Within r2SCAN+rVV10, amorphous C63H20Si10N7 at 2.733 g/cm³ (remark: a learned potential made the glass) is found to have a Young's modulus of elasticity of 337 GPa, a mean coordination number (MCN) of 3.57, an average bond length of 1.589 Å, a formation energy E_f of 0.242 eV atom⁻¹ and a pressure (−Tr(σ)/3) of 14 GPa.
Within r2SCAN+rVV10, glassy SiN:H (40 at.% Si, 50 at.% N and 10 at.% H, ρ = 2.869 g/cm³) (remark: a learned potential made the glass) is found to have a Young's modulus of elasticity of 241 GPa, an average bond length of 1.771 Å, a formation energy E_f of -0.949 eV atom⁻¹ and a pressure (−Tr(σ)/3) of -3.1 GPa.
amorphous C85H10Si5 at 2.959 g/cm³ was studied in r2SCAN+rVV10 (remark: a learned potential made the glass), where its Young's modulus of elasticity equals 538 GPa, its mean coordination number (MCN) equals 3.68, its average bond length equals 1.566 Å, its formation energy E_f equals 0.501 eV atom⁻¹ and its pressure (−Tr(σ)/3) equals 12 GPa.
Within r2SCAN+rVV10, glassy BCN:H (27 at.% B, 8 at.% C, 23 at.% N and 42 at.% H, ρ = 1.964 g/cm³) (remark: a learned potential made the glass) is found to have a Young's modulus of elasticity of 144 GPa, a mean coordination number (MCN) of 3.55, an average bond length of 1.512 Å, a formation energy E_f of -0.467 eV atom⁻¹ and a pressure (−Tr(σ)/3) of 8.1 GPa.
glassy C:H (80 at.% C and 20 at.% H, ρ = 2.431 g/cm³) was studied in r2SCAN+rVV10 (remark: a learned potential made the glass), where its Young's modulus of elasticity equals 325 GPa, its mean coordination number (MCN) equals 3.36, its average bond length equals 1.474 Å, its formation energy E_f equals 0.400 eV atom⁻¹ and its pressure (−Tr(σ)/3) equals 11 GPa.
glassy SiC₃.₂₅N₀.₇₅ (ρ = 3.011 g/cm³) was studied in r2SCAN+rVV10 (remark: a learned potential made the glass), where its Young's modulus of elasticity equals 355 GPa, its mean coordination number (MCN) equals 3.54, its average bond length equals 1.641 Å, its formation energy E_f equals 0.244 eV atom⁻¹ and its pressure (−Tr(σ)/3) equals 6.8 GPa.
Within r2SCAN+rVV10, glassy BC (atomic ratio B:C = 34:66, ρ = 2.006 g/cm³) (remark: a learned potential made the glass) is found to have a Young's modulus of elasticity of 214 GPa, a mean coordination number (MCN) of 3.38, an average bond length of 1.545 Å, a formation energy E_f of 0.467 eV atom⁻¹ and a pressure (−Tr(σ)/3) of -2.3 GPa.
Within r2SCAN+rVV10, glassy Si:H (65 at.% Si and 35 at.% H, ρ = 2.253 g/cm³) (remark: a learned potential made the glass) is found to have a Young's modulus of elasticity of 93.4 GPa, a mean coordination number (MCN) of 4.01, an average bond length of 2.310 Å, a formation energy E_f of 0.240 eV atom⁻¹ and a pressure (−Tr(σ)/3) of 7.3 GPa.
glassy BC (atomic ratio B:C = 35:65, ρ = 2.583 g/cm³) was studied in r2SCAN+rVV10 (remark: a learned potential made the glass), where its Young's modulus of elasticity equals 382 GPa, its mean coordination number (MCN) equals 3.72, its average bond length equals 1.578 Å, its formation energy E_f equals 0.463 eV atom⁻¹ and its pressure (−Tr(σ)/3) equals 3.2 GPa.
glassy SiCOH (atomic ratio Si:C:O:H = 10:36:10:44, ρ = 2.088 g/cm³) was studied in r2SCAN+rVV10 (remark: a learned potential made the glass), where its Young's modulus of elasticity equals 103 GPa, its average bond length equals 1.640 Å, its formation energy E_f equals -0.386 eV atom⁻¹ and its pressure (−Tr(σ)/3) equals 6.4 GPa.
Within r2SCAN+rVV10, glassy SiCN:H (20 at.% Si, 23 at.% C, 15 at.% N and 42 at.% H, ρ = 2.361 g/cm³) (remark: a learned potential made the glass) is found to have a Young's modulus of elasticity of 152 GPa, a mean coordination number (MCN) of 3.71, an average bond length of 1.755 Å, a formation energy E_f of -0.282 eV atom⁻¹ and a pressure (−Tr(σ)/3) of 9.4 GPa.
Within r2SCAN+rVV10, glassy SiB₀.₅₂₆C₂.₈₉₅N₀.₈₄₂ (ρ = 3.083 g/cm³) (remark: a learned potential made the glass) is found to have a Young's modulus of elasticity of 380 GPa, a mean coordination number (MCN) of 3.67, an average bond length of 1.650 Å, a formation energy E_f of 0.0950 eV atom⁻¹ and a pressure (−Tr(σ)/3) of 12 GPa.
Within r2SCAN+rVV10, amorphous H50Si32N18 at 1.859 g/cm³ (remark: a learned potential made the glass) is found to have a Young's modulus of elasticity of 45.0 GPa, an average bond length of 1.838 Å, a formation energy E_f of -0.318 eV atom⁻¹ and a pressure (−Tr(σ)/3) of 2.9 GPa.
glassy BC (atomic ratio B:C = 45:55, ρ = 2.106 g/cm³) was studied in r2SCAN+rVV10 (remark: a learned potential made the glass), where its Young's modulus of elasticity equals 245 GPa, its mean coordination number (MCN) equals 3.65, its average bond length equals 1.592 Å, its formation energy E_f equals 0.399 eV atom⁻¹ and its pressure (−Tr(σ)/3) equals -4.0 GPa.
Within r2SCAN+rVV10, glassy SiC₂.₂₆₉N₀.₅₇₇ (ρ = 3.018 g/cm³) (remark: a learned potential made the glass) is found to have a Young's modulus of elasticity of 351 GPa, a mean coordination number (MCN) of 3.59, an average bond length of 1.691 Å, a formation energy E_f of 0.136 eV atom⁻¹ and a pressure (−Tr(σ)/3) of 4.8 GPa.
Within r2SCAN+rVV10, amorphous C56B30N14 at 2.801 g/cm³ (remark: a learned potential made the glass) is found to have a Young's modulus of elasticity of 443 GPa, a mean coordination number (MCN) of 3.58, an average bond length of 1.534 Å, a formation energy E_f of 0.185 eV atom⁻¹ and a pressure (−Tr(σ)/3) of 8.7 GPa.